Simulation summary

1. rutile TiO2 [P42/mnm], Al on Ti's site next to F on O's site, charge -1, spin 1/2, about C1 symmetry, nucleus: Ti with 6 O at 1.92 to 2.00 Å, 3.57 Å from the atom with the most spin, mean of 2 alike: r2SCAN on HSE06 geometries (remark: not checked against measurements) nuclear quadrupole coupling constant C$_Q$ of ⁴⁷Ti -12.8 MHz